Calculated properties

formula & symmetry & case & method & remark & RPA decomposition energy per H$_{2}$ released [eV per molecule] \\
\hline
Sc$_{3}$PdH$_{4}$ & P4/mmm & reaction: release_H2 & the RPA on a reaction (on r²SCAN's orbitals, with some energies from r²SCAN) & with the correction of another form of a product & 1.90 \\
α-potassium tetrahydroaluminate & - & - & the RPA on a reaction (on r²SCAN's orbitals) & - & 0.70 \\
Li$_{2}$PdH$_{2}$ & I4/mmm & - & the RPA on a reaction (on r²SCAN's orbitals) & - & 0.66 \\
K$_{2}$NaAlH$_{6}$ & Fm$\bar{3}$m & reaction: release_H2 & the RPA on a reaction (on r²SCAN's orbitals) & - & 1.09 \\
Sr5CaRu3H18 & P3m1 & reaction: release_H2 & the RPA on a reaction (on r²SCAN's orbitals) & - & 1.86 \\
dimagnesium iron hexahydride (Mg$_{2}$FeH$_{6}$) & Fm$\bar{3}$m & reaction: release_H2 & the RPA on a reaction (on r²SCAN's orbitals) & - & 0.85 \\